Simulation summary

| Formula | Case | Method | Remark | Core-level C 1s binding-energy shift (relative to C bonded to 2 H, N and C in gaseous SiMe3(NEt2), after adding the adsorbate-free surface's work function) [eV] |
|---|---|---|---|---|
| Ru(0001), with a full layer of H in fcc hollows | C atom (in C7H20NSi, which has no bond to the surface; bonded to 2 H, C and N; one of 2 alike) of reacted SiMe3(NEt2) (turned into C7H20NSi (with H from the slab, with no bond to the surface)), coverage 0.99 per nm² | PBEsol ΔSCF on r²SCAN+rVV10 geometries | not checked against measurements; other products may be lower; the hole is probably overscreened in this small cell | 0.70 |